First-principles data

Compound; Space group; System; experiment; Theory; Result
In2SeS; P3m1; -; -; B1WC; "calculated maximum gap around the Fermi energy 1.319 eV; calculated energy of the lowest unoccupied state relative to the highest occupied state 1.319 eV"
cubic nickel orthosilicate; Fd-3m; chlorine replacing oxygen, 1 in 16; -; HSE06; "calculated maximum gap around the Fermi energy 3.590 eV; net spin magnetic moment per cell 15 μ_B; maximum atom-resolved spin moment 1.737 μ_B"
stannite Cu2HgGeS4; I-42m; -; Cu2HgGeS4 (high-temperature orthorhombic, Pmn21): band gap = 1.6 eV; HSE06; "calculated maximum gap around the Fermi energy 1.209 eV; calculated energy of the lowest unoccupied state relative to the highest occupied state 1.209 eV"
Cd3ZnS4; Pm; Te substituting for S (site 1 of 8), 12.5% Te; -; r2SCAN+SOC; "calculated maximum gap around the Fermi energy 0.695 eV; calculated energy of the lowest unoccupied state relative to the highest occupied state 0.695 eV"
chalcopyrite AgInS2; I-42d; -; band gap = 1.87 eV (chalcopyrite, 300 K); PBEsol; "calculated maximum gap around the Fermi energy 0.269 eV; calculated energy of the lowest unoccupied state relative to the highest occupied state 0.269 eV"
rhombohedral intermetallic CsLiTlBi; R3m; neutral lithium vacancy, 32-atom cell; -; SG4; "calculated maximum gap around the Fermi energy 0.296 eV; calculated energy of the lowest unoccupied state relative to the highest occupied state 0.000 eV"
wurtz-stannite Cu2MgS4Si; -; calcium replacing magnesium, 1 in 4; undoped Cu2MgS4Si (orthorhombic, Pmn21): band gap = 3.2 eV; PBEsol; "calculated maximum gap around the Fermi energy 1.786 eV; calculated energy of the lowest unoccupied state relative to the highest occupied state 1.786 eV"
rhombohedral yttrium indium selenide YInSe3; R3m; -; -; PBE0; "calculated maximum gap around the Fermi energy 2.178 eV; calculated energy of the lowest unoccupied state relative to the highest occupied state 2.178 eV"